An In atom (bonded to 5 O; to 6 O without the defect; 3.64 Å from the defect) at an O vacancy holding one H (charge +1; as H on metal; the missing O was bonded to 2 In and 2 Zn; nearest metals Zn at 1.5 Å, In at 2.2 Å, In at 2.3 Å, Zn at 2.3 Å and Zn at 3.4 Å) in amorphous InGaZnO_x (In/Ga/Zn molar ratio 3/1/1) was studied in HSE06 on r2SCAN geometries (remark: such values missed their lab check, which had only other elements; a learned potential made the glass), where its quadrupole coupling constant C_Q of ¹¹⁵In equals 234 MHz.